DFT-r2SCAN gives hexagonal titanium manganese selenide (Ti6MnSe2) (P-62m) a log-log slope of magnetic moment versus volume of 4.20 and a bulk modulus −V(∂P/∂V) of 126 GPa.